r2SCAN+rVV10//rev-vdW-DF2 run on *SiBr2Cl2 → *SiBr2Cl + *Cl on NbSi2(10-12) (Si-terminated) (remark: the same calculation in rev-vdW-DF2 missed its lab check; a lower path, on which other bonds change too, may exist) finished: activation barrier from the adsorbed reactant = 0.46 eV, energy of the transition state relative to the gas-phase reactant = -0.01 eV
r2SCAN+rVV10//rev-vdW-DF2 run on bond scission of adsorbed CHCHC(C)O that gives CCHC(C)O* and H* on ruthenium (10-15) (remark: the same calculation in rev-vdW-DF2 missed its lab check) finished: activation barrier from the adsorbed reactant = 0.35 eV
rev-vdW-DF2 run on iodine transfer from adsorbed SiI3N(C(CH3)(NCH3))(CH3) to the Ni-terminated δ-Ni2Si(100) surface (b < a < c cell) leaving adsorbed SiI2N(C(CH3)(NCH3))(CH3) (remark: this method missed its lab check; a lower, chelated state may have been missed) finished: activation barrier from the adsorbed reactant = 0.16 eV
r2SCAN+rVV10//rev-vdW-DF2 run on CH3CHCHC(CH3)O* dissociation to CH3CCHC(CH3)O* + H* on the CoSi(100) surface exposing both Co and Si (remark: the same calculation in rev-vdW-DF2 missed its lab check; the slab's lower magnetic state isn't used) finished: activation barrier from the adsorbed reactant = 0.96 eV, energy of the transition state relative to the gas-phase reactant = -1.48 eV
rev-vdW-DF2 run on CH3CHO* dissociation to CH3CO* + H* on the NiSi(111) surface exposing both Ni and Si (remark: this method missed its lab check) finished: activation barrier from the adsorbed reactant = 0.74 eV, energy of the transition state relative to the gas-phase reactant = -1.28 eV
optB88-vdW//rev-vdW-DF2 run on decomposition of adsorbed Si(CH3)2(CHCH2) to adsorbed Si(CH3)(CHCH2) and adsorbed CH3 on the Cu(111) surface (remark: the same calculation in rev-vdW-DF2 missed its lab check) finished: activation barrier from the adsorbed reactant = 1.48 eV
RPBE//rev-vdW-DF2 run on the reaction cyclo[C(CHCH2)CHCHCHCH]* → cyclo[C(CHCH)CHCHCHCH]* + H* on Al/Co-terminated CoAl(110) finished: activation barrier from the adsorbed reactant = 0.46 eV
r2SCAN+rVV10//rev-vdW-DF2 run on reaction Ta((CH3)3CN)(CH3NCH2)(N(CH3)2)2* → Ta((CH3)3CN)(N(CH3)2)2* + CH3NCH2* on N-terminated ε-TaN(10-11) (remark: the same calculation in rev-vdW-DF2 missed its lab check) finished: activation barrier from the adsorbed reactant = 0.29 eV
rev-vdW-DF2 run on reaction Ti(CH3CH(CH3)OH)(CH3CH(CH3)O)3(NH)* → Ti(CH3CH(CH3)O)3(NH)* + CH3CH(CH3)OH* on N/Ti-terminated TiN(100) (remark: this method missed its lab check) finished: activation barrier from the adsorbed reactant = 0.42 eV
optB88-vdW//rev-vdW-DF2 run on reaction Cu(CH3)* → Cu* + CH3* on Al-terminated θ-CuAl2(001) (remark: the same calculation in rev-vdW-DF2 missed its lab check; the saddle has no imaginary mode on a rigid slab) finished: activation barrier from the adsorbed reactant = 0.24 eV
r2SCAN+rVV10//rev-vdW-DF2 run on CH3F* dissociation to CH3* + F* on the IrAl(110) surface exposing both Al and Ir (remark: the same calculation in rev-vdW-DF2 missed its lab check) finished: activation barrier from the adsorbed reactant = 0.97 eV, energy of the transition state relative to the gas-phase reactant = 0.60 eV
rev-vdW-DF2 run on AlClI* dissociation to AlCl* + I* on the Al3Sc(111) surface exposing both Al and Sc (remark: this method missed its lab check) finished: activation barrier from the adsorbed reactant = 0.03 eV
rev-vdW-DF2 run on acetylacetonate release SiClOC(CH3)(CHC(CH3)(O))* → acac* + SiCl* on mixed Co/Si-terminated CoSi2(110), acac: acetylacetonate (remark: this method missed its lab check) finished: activation barrier from the adsorbed reactant = 0.77 eV
optB88-vdW//rev-vdW-DF2 run on TiF4* → TiF3* + F* on Si-terminated C54-TiSi2(111) (8.8 preadsorbed Si/nm²), slab cell with a surface area of 1.36 nm² (remark: the same calculation in rev-vdW-DF2 missed its lab check on clean surfaces' barriers; DFT didn't follow the whole path; the saddle is mainly another motion than the bond's breaking) finished: activation barrier from the adsorbed reactant = 0.53 eV, reverse activation barrier from the separately adsorbed products = 0.52 eV, energy of the transition state relative to the gas-phase reactant = 0.18 eV, energy of the transition state less that on the clean surface, both relative to the gas = 0.36 eV
rev-vdW-DF2 run on the reaction Ir(cyclo[C(CH2)CHCHCHCH])(chd)* → Ir(chd)* + cyclo[C(CH2)CHCHCHCH]* on Ir(211), chd: 1,3-cyclohexadiene (remark: this method missed its lab check; a pose with a barely broken bond is lower; an earlier saddle may be higher) finished: activation barrier from the adsorbed reactant = 0.14 eV
r2SCAN+rVV10//rev-vdW-DF2 run on reaction Mo((CH3)3CN)(NH3)* → Mo((CH3)3CN)* + NH3* on Mo/N-terminated β-Mo2N(001) (remark: the same calculation in rev-vdW-DF2 missed its lab check) finished: activation barrier from the adsorbed reactant = 0.73 eV
RPBE//rev-vdW-DF2 run on dissociation of surface-bound cyclo[C(CHCH2)CHCHCHCH] into cyclo[C(CHCH)CHCHCHCH]* and H* on RuAl(100) terminated by Al finished: activation barrier from the adsorbed reactant = 1.48 eV
r2SCAN+rVV10//rev-vdW-DF2 run on decomposition of adsorbed Mo(CH2CHCH2)(CO) to adsorbed Mo(CH2CHCH2) and adsorbed CO on the Mo(110) surface (remark: the same calculation in rev-vdW-DF2 missed its lab check) finished: activation barrier from the adsorbed reactant = 1.06 eV
RPBE//rev-vdW-DF2 run on CH3N(CH3)CHC* → N(CH3)2* + CHC* on Al/Ni-terminated NiAl(110) finished: activation barrier from the adsorbed reactant = 1.11 eV
rev-vdW-DF2 run on dissociation of SiH3I* into SiH2I* and H* on the Si-terminated TiSi(210) surface (lattice parameters b < c < a) (remark: this method missed its lab check; it probably has a faster way to split) finished: activation barrier from the adsorbed reactant = 0.18 eV, energy of the transition state relative to the gas-phase reactant = -1.61 eV
RPBE//rev-vdW-DF2 run on bond scission of adsorbed CCN that gives C2* and N* on rhodium (211) finished: activation barrier from the adsorbed reactant = 1.66 eV
rev-vdW-DF2 run on *CH2NH → *CHNH + *H on Mo5Si3(110) (Si-terminated) (remark: this method missed its lab check) finished: activation barrier from the adsorbed reactant = 1.15 eV, energy of the transition state relative to the gas-phase reactant = -1.11 eV
optB88-vdW//rev-vdW-DF2 run on elementary step HCHO* → HCO* + H* on the Si-terminated (011) surface of MnP-type RhSi (axes b < a < c) (remark: the same calculation in rev-vdW-DF2 missed its lab check) finished: activation barrier from the adsorbed reactant = 0.98 eV, energy of the transition state relative to the gas-phase reactant = -0.63 eV
optB88-vdW//rev-vdW-DF2 run on reaction tmeda* → CH3N(CH3)CH2CHN(CH3)CH3* + H* on Si-terminated NiSi2(111), tmeda: tetramethylethylenediamine (remark: the same calculation in rev-vdW-DF2 missed its lab check; the barrier may be too low, as DFT didn't follow the whole path) finished: activation barrier from the adsorbed reactant = 1.54 eV, energy of the transition state relative to the gas-phase reactant = -0.05 eV